DFT results

| compound | space group | case | theory | remark | result |
|---|---|---|---|---|---|
| Ga2GeO5 | Pnnm | - | PBEsol+D3 | doubtful: it includes the strain energy of another functional's geometry | energy of formation -1.82 eV/atom |
| Y3LuSi4 | Cm | - | PET-MAD-S 1.6 (machine-learned potential) | - | bulk modulus 76 GPa |
| BaCaSn2O6 | Pmn21 | neutral calcium-on-barium antisite defect, supercell of 40 atoms | evGW@r2SCAN | - | calculated widest gap near the Fermi level 3.962 eV; calculated gap between filled and empty levels 3.962 eV |
| HfNiCuIn | P-3m1 | tantalum dopant on a hafnium site, on 1 of 8 sublattice sites | GGA-PBEsol | - | substitution energy 1.09 eV |
| BaCaLa | P4/nmm | - | GGA-PBEsol | - | density of states within about 0.2 eV of the Fermi level 1.415 states/eV per atom; elastic constant C11 34.03 GPa; elastic constant C12 -0.96 GPa; elastic constant C13 11.72 GPa; elastic constant C33 24.12 GPa; elastic constant C44 12.51 GPa |
| NbW3Al2N6 | R3 | - | PBEsol+SOC | - | density of states within about 0.4 eV of the Fermi level 0.403 states/eV per atom |
| Li2TlAsI6 | R-3 | - | PET-MAD-S 1.6 (machine-learned potential) | - | bulk modulus 13 GPa |
| Fr3Cu3As2 | R-3m | germanium dopant on an arsenic site, on 1 of 8 sublattice sites | GGA-PBEsol | doubtful: the moment doesn't fit the electron count, so bands are partly filled on this k-mesh | calculated widest gap near the Fermi level 0.372 eV; calculated gap between filled and empty levels 0.000 eV |
| Ru2ZnAl3 | P4/mmm | - | r²SCAN | - | volume 13.6 Å³/atom |
| Eu2PI | R-3m | neutral iodine vacancy defect, supercell of 28 atoms | r²SCAN | - | spin polarisation near the Fermi level 99.32 %; net spin moment of the cell 99 μB; largest spin moment on one atom 6.895 μB |
| LaZrTe3 | C2/m | (110) surface plane, 7.8 Å thick film | LDA | doubtful: it includes the strain energy of another functional's geometry | surface energy 0.70 J/m2 |
| SrAgBiSe3 | P21/m | (010) surface plane, 4.2 Å thick film | HSE | - | ionization energy 5.64 eV |
| Ca2NbPt3Ge4 | P-4m2 | neutral germanium vacancy defect (site 1 of 3), supercell of 30 atoms | PBEsol+DMFT | - | largest lasting moment of a d shell in the paramagnet 0.164 μB; largest instantaneous moment of a d shell 1.776 μB |
| Mg3SeTe2 | Cc | (010) surface plane, 20.0 Å thick film | WC | - | ionization energy 5.67 eV |
| BaZrAs2O8 | P-3 | - | r²SCAN | - | calculated widest gap near the Fermi level 4.835 eV; calculated gap between filled and empty levels 4.835 eV |
| MgLaCuZn | F-43m | (110) surface plane, 12.2 Å thick film | MS-PBEl | - | work function 2.81 eV |